Calculated properties

With hybrid DFT (HSE06), we obtain for the Sn-Zr pair (Sn_Si–Zr_Si) in α-quartz SiO2 (charge +1, spin 1/2, about C1 symmetry, nucleus: O with 1 Si at 1.62 Å and 1 Zr at 1.93 Å, 2.57 Å from the atom with the most spin) a PAW-sphere p spin population of the atom of 0.034 electrons.
With hybrid DFT (HSE06), we obtain for Cd on the Si site in β-Si3N4 (charge 0, spin 1, about Cs symmetry, nucleus: N with 3 Si at 1.72 to 1.73 Å, 4.8 Å from the atom with the most spin, mean of 2 alike) a PAW-sphere p spin population of the atom of 0.041 electrons.
With hybrid DFT (HSE06), we obtain for the In-N pair (In_Zn–N_O) in wurtzite ZnO (charge +1, spin 1/2, about C1 symmetry, nucleus: O with 4 Zn at 1.96 to 2.05 Å, 3.19 Å from the atom with the most spin) a PAW-sphere p spin population of the atom of 0.040 electrons.
With hybrid DFT (HSE06), we obtain for N on O's site next to N on O's site in HfZrO4 (Pc) (polar orthorhombic phase, Hf and Zr in alternate (001) planes, charge -1, spin 1/2, on the O site with 2 Hf and 1 Zr at a mean 2.11 Å and the O site with 2 Hf and 2 Zr at a mean 2.19 Å, about C1 symmetry, nucleus: N with 2 Hf at 2.10 to 2.17 Å and 1 Zr at 2.21 Å, part of the defect and with the most spin) (remark: this charge is never the stable one) a PAW-sphere p spin population of the atom of 0.510 electrons.
With hybrid DFT (HSE06), we obtain for the N-vacancy pair (N_O–V_Al) in theta-Al2O3 (charge 0, spin 1, on the Al site with 4 O at a mean 1.77 Å and the O site with 3 Al at a mean 1.83 Å, about Cs symmetry, nucleus: O with 3 Al at 1.76 to 1.89 Å, 2.35 Å from the atom with the most spin, mean of 2 alike) a PAW-sphere p spin population of the atom of 0.045 electrons.
With hybrid DFT (HSE06), we obtain for the Ga-vacancy pair (Ga_Mg–V_Mg) in rock-salt MgO (charge +1, spin 1, about C2v symmetry, nucleus: O with 6 Mg at 2.08 to 2.15 Å, 2.93 Å from the atom with the most spin, mean of 4 alike) a PAW-sphere p spin population of the atom of 0.027 electrons.
Calculations on Rh on the Ga site in wurtzite GaN (charge 0, spin 1, about C3v symmetry, nucleus: N with 3 Ga at 1.96 Å and 1 Rh at 1.99 Å, 1.99 Å from the atom with the most spin) with hybrid DFT (HSE06) yield a PAW-sphere p spin population of the atom of -0.011 electrons.
Calculations on Sn on the Zr site in monoclinic ZrO2 (P21/c) (charge -1, spin 1/2, about C1 symmetry, nucleus: O with 2 Zr at 2.03 to 2.12 Å and 1 Sn at 2.10 Å, 2.1 Å from the atom with the most spin) with hybrid DFT (HSE06) (remark: this charge is never the stable one) yield a PAW-sphere p spin population of the atom of 0.046 electrons.
With hybrid DFT (HSE06), we obtain for Y on Zr's site in ZrSiO4 (I41/amd) (charge +1, spin 1, about C1 symmetry, nucleus: O with 1 Si at 1.66 Å and 2 Zr at 2.13 to 2.81 Å, 5.08 Å from the atom with the most spin) a PAW-sphere p spin population of the atom of 0.475 electrons.
Calculations on Ir on Ga's site in beta-Ga2O3 (C2/m) (charge +2, spin 1, on the Ga site with 6 O at a mean 2.00 Å, about Cs symmetry, nucleus: O with 1 Ir at 1.93 Å and 3 Ga at 1.94 to 2.22 Å, 1.93 Å from the atom with the most spin) with hybrid DFT (HSE06) yield a PAW-sphere p spin population of the atom of 0.070 electrons.
Calculations on the Si-Sn pair (Si_Hf–Sn_Hf) in m-HfO2 (charge -1, spin 1/2, about C1 symmetry, nucleus: O with 2 Hf at 2.04 to 2.06 Å and 1 Sn at 2.16 Å, 2.16 Å from the atom with the most spin) with hybrid DFT (HSE06) (remark: this charge is never the stable one) yield a PAW-sphere p spin population of the atom of 0.039 electrons.
With hybrid DFT (HSE06), we obtain for vanadium on the Ge site in argutite (GeO2) (charge 0, spin 1/2, about D2h symmetry, nucleus: O with 2 Ge at 1.88 Å and 1 V at 1.92 Å, 1.92 Å from the atom with the most spin, mean of 2 alike) a PAW-sphere p spin population of the atom of -0.016 electrons.
Calculations on Ge on Y's site next to interstitial H in cubic Y2O3 (Ia-3) (charge +1, spin 1/2, on the Y site with 6 O at a mean 2.28 Å, about C1 symmetry, nucleus: O with 1 Ge at 1.85 Å and 3 Y at 2.33 to 2.54 Å, 1.85 Å from the atom with the most spin) with hybrid DFT (HSE06) (remark: this charge is never the stable one) yield a PAW-sphere p spin population of the atom of 0.099 electrons.
With hybrid DFT (HSE06), we obtain for the Al-O pair (Al_La–O_i) in hexagonal La2O3 (charge +1, spin 1/2, about C1 symmetry, nucleus: O with 1 O at 1.34 Å and 3 La at 2.57 to 3.18 Å, part of the defect and with the most spin) a PAW-sphere p spin population of the atom of 0.485 electrons.
Calculations on Si on B's site next to a vacancy of B in BN (F-43m) (charge -1, spin 1/2, about Cs symmetry, nucleus: N with 4 B at 1.56 to 1.58 Å, 2.43 Å from the atom with the most spin, mean of 2 alike) with hybrid DFT (HSE06) yield a PAW-sphere p spin population of the atom of 0.032 electrons.
With hybrid DFT (HSE06), we obtain for the Be-Ti pair (Be_Al–Ti_Al) in wurtzite AlN (charge +1, spin 1/2, about Cs symmetry, nucleus: Be with 3 N at 1.70 to 1.78 Å, part of the defect, 2.56 Å from the atom with the most spin) a PAW-sphere p spin population of the atom of -0.001 electrons.